Calculated properties

NbPd2Pt3 (P21/m) / DFT (r2SCAN) / mean Bader basin volume (Nb): 11.8 Å³ / mean Bader basin volume (Pd): 14.7 Å³ / mean Bader basin volume (Pt): 17.0 Å³